Simulation summary

Compound; Space group; Method; Shear modulus [GPa]; Young's modulus [GPa]
NbCo6Al5; No. 65; DFT (r2SCAN); 114; 281
CuTi7(CO3)16; No. 2; DFT (r2SCAN); 28; 67
Y4In2N; No. 139; r2SCAN+rVV10; 33; 87
NdAuIn; No. 189; DFT (r2SCAN); 31; 82
Sr2Sb2O7 weberite; -; DFT (r2SCAN); 89; 222
Zn2MnTa2O8; No. 15; r2SCAN+U; 52; 140
Ti7MoN8; No. 225; r2SCAN+rVV10; 195; 484
La6IrO12; No. 148; DFT (r2SCAN); 52; 138
Fe14CoGa; Cmmm; DFT (r2SCAN); 78; 204
Lu2GeO5; No. 15; r2SCAN+rVV10; 57; 138
Sr5Nb4O15; No. 165; r2SCAN+rVV10; 68; 176
SrZnSnSe4; No. 40; r2SCAN+rVV10; 20; 50